Computed values

| formula | space group | system | theory | remark | result |
|---|---|---|---|---|---|
| tetragonal SrTiO$_3$ | I4/mcm | (Al$_{\mathrm{Ti}}$–F$_{\mathrm{O}}$) defect complex, charge +1, spin 1/2, on the O site with 4 Sr and 2 Ti at a mean 2.49 Å, about C1 symmetry, nucleus: Sr with 11 O at 2.68 to 2.82 Å and 1 F at 2.94 Å, 2.72 Å from the atom with the most spin | PBEsol on HSE06 geometries | some of the distortion may be the host's own; the isotropic part lacks core polarization | strontium-87 Fermi-contact hyperfine coupling 3.07 MHz; axial hyperfine constant b(⁸⁷Sr) (with A∥ = a + 2b) 0.16 MHz |
| Fe_3 cluster on 1L-MoTe$_2$ | - | lowest-energy isomer identified, without surface reaction | DFT (PBEsol) | the same calculation in r2SCAN+rVV10 missed its lab check; an atom lies within the surface; includes the cost of raising sunken adatoms to the surface; rests on an intact structure that is metastable against reacting with the surface | E$_b$ = [n E$_{adatom}$/slab − E$_{cluster}$/slab − (n − 1) E$_{slab}$]/n -0.79 eV; energy required to detach a single atom from the cluster onto the bare surface as an isolated adatom -0.22 eV |
| hydrolytic cleavage in water of the silicon–fluorine bond on a halogen-etched silicon surface modeled as a Si(SiH$_3$)$_3$–F cluster | - | no additional explicit waters, 1 M etchant, direct pathway without adduct formation | ωB97M-V/SMD//B3LYP-D4 | this method missed its lab check; the change with temperature is unreliable | overall free-energy barrier ΔG‡ (80 °C, largest climb from the reactants or any earlier minimum) 132.3 kJ/mol; log10 of the pseudo-first-order Eyring rate constant per bond in s⁻¹ at 80 °C in pure water -6.7; overall free-energy barrier ΔG‡ (160 °C, largest climb from the reactants or any earlier minimum) 140.1 kJ/mol; log10 of the pseudo-first-order Eyring rate constant per bond in s⁻¹ at 160 °C in pure water -3.9 |
| TiO$_2$(001) (anatase, hydroxylated, terminal OH at 4.7 nm⁻²) | - | I atom (bonded to Hf, and to Ti of the surface; one of 3 alike) of intact adsorbed HfI4, coverage 0.78 × 10¹⁴ cm⁻² | PBEsol ΔSCF on r2SCAN+rVV10 geometries | its lab check passed, but had no case like this; the real surface's full reconstruction is left out | I 3d5/2 binding energy (referenced to the vacuum level of the adsorbate-free surface, calibrated to one measured line) 624.74 eV |
| pristine GaN(10$\bar{1}$0) | - | C atom (bonded to O and 2 C) of intact adsorbed acetylacetone (enol), coverage 1.01 × 10¹⁴ cm⁻² | r2SCAN on r2SCAN+rVV10 geometries | at best metastable, as a reacted form is lower | ground-state Bader charge of C 0.79 e |
| α-cristobalite SiO$_2$(101) slab bearing 4.9 single silanols (≡Si-OH) per square nanometer of surface | - | band of the O-H stretch of hydrogen-bonded OH bonded to Hf and Si (one mode per cell) at the reacting site after the step O-HfI3* + H → O-HfI2* + HI (earlier: HfI4 binds at O-H and loses I as HI), in-plane cell area of 1.6 nm² | r2SCAN+rVV10 | such values missed their lab check in r2SCAN+rVV10; the product may have lower forms | ω$_{harm}$ 3538 1/cm; ω$_{harm}$ (D in place of H) 2577 1/cm |
| the reaction Co(tmeda)Cl2* → Co(CH3N(CH2)CH2CH2N(CH3)CH3)Cl2* + H* on Si-terminated CoSi2(111) precovered with 8.1 H per nm² | - | 1.49 nm² cell, tmeda: tetramethylethylenediamine | r2SCAN+rVV10//rev-vdW-DF2 | the same calculation in rev-vdW-DF2 missed its lab check on clean surfaces' barriers; the layer has a lower arrangement that the search missed; the barrier may be far too high, as the path may not begin at the reactant's lowest pose | apparent activation energy relative to the gas-phase reactant 0.90 eV |
| amorphous Ga2O3 | - | O atom (neighbours Ga at 1.85 Å (which has 2 O), Ga at 1.90 Å (5 O), Ga at 1.95 Å (6 O); 2.85 Å from the defect) at an O vacancy holding one H (charge 0; as H on metal; the missing O was bonded to 3 Ga; nearest metals Ga at 1.9 Å, Ga at 2.2 Å, Ga at 2.3 Å, Ga at 3.0 Å and Ga at 3.5 Å) | DFT (r2SCAN) | a learned potential made the glass; this form is never the stable one in HSE06 | l = 0 component of the spin population in the atom's PAW augmentation sphere 0.010 electrons; n$_p$↑ − n$_p$↓ within the atomic PAW sphere 0.069 electrons |